Calculated properties

At the RPBE on r2SCAN geometries level, vacancy-assisted Re migration in WSi2 (#139) (substitutional on the W site, paired with V_W) (remark: the same calculation in r2SCAN missed its lab check; may not be converged with the cell's size; a structure wasn't relaxed in its final electronic state; an upper bound) shows an activation energy of diffusion at a fixed vacancy concentration of 6.42 eV.
According to RPBE on r2SCAN geometries, Au migration by the vacancy mechanism in ZrSi2 (Cmcm) (on Si's site, paired with a vacancy of Si, axes c < a < b) (remark: the same calculation in r2SCAN missed its lab check) has an activation energy of diffusion at a fixed vacancy concentration of 1.43 eV.